BaMn3O6 (C2/m) / PBE+U / lattice parameter a 21.23 Å / b lattice parameter 4.048 Å / c lattice constant 5.768 Å / interaxial angle β in the conventional cell 98.40 degrees
Ga4S3Se2Te (Cm) / r2SCAN+D3(BJ) / DOS near EF (about ±0.2 eV) 0.135 states/eV per atom
Cr2Mo5 (C2/m) / DFT-PBEsol / DOS near EF (about ±0.2 eV) 0.685 states/eV per atom / GH 116.9 GPa / Hill-averaged Young's modulus 307.2 GPa / Hill-averaged Poisson ratio 0.314 / polycrystalline P-wave velocity 6.650 km/s / polycrystalline shear wave velocity 3.464 km/s
Fr4Mg2Se3O (Cm) / DFT-r2SCAN / mean atomic volume 36.0 A^3/atom
Ba4AgAu2Bi (R-3m) / DFT-PBEsol / formation enthalpy -0.62 eV per atom
CrV2WN4 (P-6m2), P-6m2-ordered, unlike-pair fraction 9% / DFT-PBEsol / formation enthalpy -0.97 eV per atom
Co5Ni4 (I4/mmm) / DFT-PBEsol / mean atomic volume 10.4 A^3/atom
perovskite LuGaO3 (Pnma) / DFT-PBEsol / theoretical band gap 3.85 eV
MnFeSn (Pnma), under biaxial strain of -1.2% in the (001) plane / PBEsol+DMFT / highest long-lived on-site d-electron moment in the paramagnetic (PM) phase 2.837 μ_B / largest instantaneous d-shell magnetic moment 3.158 μ_B
Ruddlesden-Popper Sr2SnO4 (I4/mmm) / LAK / mean atomic volume 15.1 A^3/atom
Cu3Co4Ni5 (Pmm2), external pressure of 10 GPa / EAM (force field) / mean atomic volume 10.6 A^3/atom
Ba5Zn6 (P-6m2) / DFT-PBEsol / bulk elastic modulus 26 GPa
BeZrIrAl (F-43m) / DFT-PBEsol / lowest zone-center optical phonon frequency (negative if imaginary) 165.4 cm⁻¹ / Δn (ne − no) 0.000
LaAuO2 (P2/c) / DFT-PBEsol / electron effective mass 0.40 mₑ
1T-Sc2CCl2 / rev-vdW-DF2 / hole effective mass (harmonic mean over directions) 0.951 mₑ / GH 27.24 GPa / Hill-averaged Young's modulus 68.92 GPa / elastic modulus C11 178.5 GPa / elastic modulus C12 43.32 GPa
Pb3ZnS2Te2 (P3m1) / DFT-PBEsol / theoretical band gap 0.93 eV